First-principles data

corundum Al2O3, interstitial H (H_i) diffusion, -1 charge state / CCSD(T) embedded in RPA+ (remark: this method missed its lab check) / activation energy for 3D migration 1.49 eV
orthorhombic Cu2V2O7 (space group #43), Cu diffusion via vacancies, ion charge: 2, path: the easiest / r2SCAN on a learned potential's paths / Em 1.10 eV